Task: estimate the DFT-LDA result for Pd7Pb (Fm-3m) (at 6 GPa).
Answer: density of states within about 0.2 eV of the Fermi energy 1.260 states/eV per atom

Task: estimate the SevenNet-l3i5 (machine-learned potential) result for Ti2Pd3NiGe3 (No. 38) ((001)-plane biaxial strain: +3%, cell clamped out of plane).
Answer: E_strain 25.59 meV per atom and average in-plane normal stress (+ tensile, − compressive) 8.225 GPa

Task: estimate the mBEEF result for HfIrSn (P-62m).
Answer: density of states within about 0.2 eV of the Fermi energy 0.198 states/eV per atom

Task: estimate the OFR2 result for AgCu8 (R-3) (remark: doubtful: it includes the strain energy of another functional's geometry).
Answer: formation energy 0.05 eV atom⁻¹

Task: estimate the PBEsol+DMFT result for Heusler MnCo2Si (Fm-3m) (+1% biaxial strain in the (111) plane).
Answer: maximum long-time d-shell magnetic moment in the paramagnetic phase 3.307 μB and max. d-shell μ_inst 3.506 μB

Q: What does SevenNet-0 (machine-learned potential) give for InGaAlSb3 (P1) (P1 order)?
A: The volume per atom is 28.0 Å³ per atom.

Q: What does MS2 give for RbCdBiBr6 (No. 149)?
A: The calculated lowest direct band-gap energy E_dir is 3.774 eV.

Task: estimate the DFT-LDA result for MnSe (P63/mmc) (remark: not the ground state).
Answer: net magnetic moment μ 1.46 μB per atom

Task: estimate the DFT (PBEsol) result for Ti4PtGa (No. 97).
Answer: volume per atom 16.2 Å³ per atom

Q: What does r2SCAN meta-GGA give for LaLuP2 (Imma)?
A: The density is 6.355 g/cc, the average nearest-neighbour interatomic distance is 2.867 angstrom, the unit-cell edge length a is 8.221 angstrom, the unit-cell parameter b is 11.63 angstrom and the unit cell dimension c is 8.217 angstrom.

Q: What does OFR2 give for Fe6TlSn (No. 123)?
A: The net magnetic moment μ is 1.73 μB per atom.

Q: What does GLLB-SC give for Cd2ZnS2Se (No. 44)?
A: The average electron effective mass is 0.15 m_0.